1. ScGa2Al3 (space group P4/mmm): r2SCAN atomic volume 16.7 Å³ per atom
2. ThV26 (space group Im-3m), (100) surface: r2SCAN E_surf 2.26 J/m2
3. BeSiN2 (space group Pmc21): r²SCAN, averaged at 300 K, over all directions mean hole effective mass mh* 1.71 m₀
4. SnCuCaLiS4 (space group I-4, tetragonal): r²SCAN+rVV10 net spin moment 0.00 μB per atom